DFT (r2SCAN) predicts that YbRu2Al10 in Cmcm has a bare intraband plasma frequency ħω_p of 2.28 eV, a smallest principal Drude plasma energy ħω_p of 2.00 eV, a lowest volume plasmon energy E_p of 17.31 eV, a solar absorptivity of the opaque material of 44 %, a luminous transmittance T_lum for a 10 nm thin film of 14 % and a hyperbolic bandwidth of 0.00 eV.